{"formula": "gaseous SiF3(acac)⁻", "case": "doublet, anion of: (acetylacetonato)trifluorosilane", "xc": "ωB97X-D3(BJ)", "smallest F–Si–O bond angle [°]": 86, "maximum F–Si–O valence angle [°]": 176, "O–Si–O angle [°]": 95}